Calculated properties

- magnesium manganese(III) oxide [#74]: r²SCAN+U electron DOS effective mass 2.3 m0, effective density of states at the conduction band edge at 300 K 8.7e+19 per cm³, separation between the lowest conduction band and the next one of the same spin 0.00 eV, m_h* 1.2 m0, hole DOS effective mass 1.4 m0, valence-band effective DOS at 300 K 4.1e+19 per cm³
- NaErCl4 [#13]: r²SCAN+rVV10 electron DOS effective mass 2.7 m0, effective density of states at the conduction band edge at 300 K 1.1e+20 per cm³, energy separation between the two lowest conduction bands 0.00 eV, m_h* 5.1 m0, hole DOS effective mass 8.1 m0, valence-band effective DOS at 300 K 5.8e+20 per cm³
- KAc2NbO6 [C2/m]: r2SCAN electron DOS effective mass 3.1 m0, effective density of states at the conduction band edge at 300 K 1.4e+20 per cm³, energy separation between the two lowest conduction bands 0.14 eV, m_h* 5.4 m0, hole DOS effective mass 11 m0, valence-band effective DOS at 300 K 9.2e+20 per cm³
- RbPuSbO6 [#74]: r2SCAN electron DOS effective mass 1.6 m0, effective density of states at the conduction band edge at 300 K 5e+19 per cm³, separation between the lowest conduction band and the next one of the same spin 0.12 eV, m_h* 6.8 m0, hole DOS effective mass 7.6 m0, valence-band effective DOS at 300 K 5.2e+20 per cm³
- BaPuO4 [#57]: r2SCAN electron DOS effective mass 7.1 m0, effective density of states at the conduction band edge at 300 K 4.8e+20 per cm³, separation between the lowest conduction band and the next one of the same spin 0.00 eV, absolute energy difference between the majority- and minority-spin conduction band edges 0.77 eV, m_h* 11 m0, hole DOS effective mass 11 m0
- BaAg2F4 [#88]: r2SCAN electron DOS effective mass 0.70 m0, effective density of states at the conduction band edge at 300 K 1.5e+19 per cm³, energy separation between the two lowest conduction bands 2.55 eV, m_h* 9.6 m0, hole DOS effective mass 13 m0, valence-band effective DOS at 300 K 1.2e+21 per cm³
- Na2Si2O5 [Pna21]: r2SCAN electron DOS effective mass 0.50 m0, effective density of states at the conduction band edge at 300 K 8.8e+18 per cm³, energy separation between the two lowest conduction bands 1.03 eV, m_h* 8.5 m0, hole DOS effective mass 17 m0, valence-band effective DOS at 300 K 1.7e+21 per cm³
- Na3PaS4 [Cmmm]: r2SCAN electron DOS effective mass 11 m0, effective density of states at the conduction band edge at 300 K 9.5e+20 per cm³, energy separation between the two lowest conduction bands 0.06 eV, m_h* 3.5 m0, hole DOS effective mass 6.5 m0, valence-band effective DOS at 300 K 4.2e+20 per cm³
- diaboleite (Pb2Cu(OH)4Cl2): r²SCAN+rVV10 electron DOS effective mass 13 m0, effective density of states at the conduction band edge at 300 K 1.2e+21 per cm³, separation between the lowest conduction band and the next one of the same spin 1.02 eV, m_h* 1.9 m0, hole DOS effective mass 9.3 m0, valence-band effective DOS at 300 K 7.2e+20 per cm³
- LiClO4·H2O [#15]: r2SCAN electron DOS effective mass 0.66 m0, effective density of states at the conduction band edge at 300 K 1.4e+19 per cm³, energy separation between the two lowest conduction bands 0.87 eV, m_h* 8.7 m0, hole DOS effective mass 13 m0, valence-band effective DOS at 300 K 1.1e+21 per cm³
- TlMgPS4 [#11]: r2SCAN electron DOS effective mass 0.57 m0, effective density of states at the conduction band edge at 300 K 1.1e+19 per cm³, energy separation between the two lowest conduction bands 0.67 eV, m_h* 1.7 m0, hole DOS effective mass 3.0 m0, valence-band effective DOS at 300 K 1.3e+20 per cm³
- FeAlW2O8 [#2]: r²SCAN+U electron DOS effective mass 18 m0, effective density of states at the conduction band edge at 300 K 1.9e+21 per cm³, separation between the lowest conduction band and the next one of the same spin 0.00 eV, m_h* 14 m0, hole DOS effective mass 14 m0, valence-band effective DOS at 300 K 1.3e+21 per cm³